Computed values

According to rSCAN, Al3AsSb2 (P63mc) has an electron effective mass m* of 0.14 mₑ.

According to r2SCAN+D3(BJ), orthorhombic ordered Ga<sub>0.8</sub>Al<sub>0.2</sub>P<sub>0.6</sub>As<sub>0.4</sub> (F222) has an electron effective mass m* of 0.31 mₑ.

At the vdW-DF-cx level, rhombohedral chromic chloride (R-3) (remark: doubtful) shows an electron effective mass m* of 2.59 mₑ.

At the r2SCAN-L level, RbHI2 (I4/mcm) shows an electron effective mass m* of 0.78 mₑ.

At the PBEsol level, triclinic SrCl<sub>4</sub> (P-1) (remark: doubtful) shows an electron effective mass m* of 1.32 mₑ.

According to HSE12+SOC, orthorhombic OsMgO<sub>4</sub> (Cmmm) (remark: doubtful) has an electron effective mass m* of 6.37 mₑ.

According to PBEsol, Zr2Pd2InBi (I-42d) (remark: doubtful) has an electron effective mass m* of 0.52 mₑ.

According to r²SCAN, triclinic Cd<sub>4</sub>Mg<sub>2</sub>Te<sub>3</sub>Se<sub>3</sub> (P1) has an electron effective mass m* of 0.14 mₑ.

According to r2SCAN+rVV10, monoclinic PtSnTiS<sub>6</sub> (Cm) (remark: doubtful) has an electron effective mass m* of 0.74 mₑ.

At the PBEsol level, CdPb5S6 (C2/m) (remark: doubtful) shows an electron effective mass m* of 0.20 mₑ.

According to MGGAC, CsH2PO4 (Fdd2) has an electron effective mass m* of 0.50 mₑ.

At the PBEsol level, Sn3Mg2Se2Te3 (Immm) (remark: doubtful: the gap is so narrow that the bands may be inverted) shows an electron effective mass m* of 0.24 mₑ.